formula; symmetry; theory; remark; calculated E_g [eV]
InFeVBr6; #149; DFT (PBEsol); not the ground state; 0.00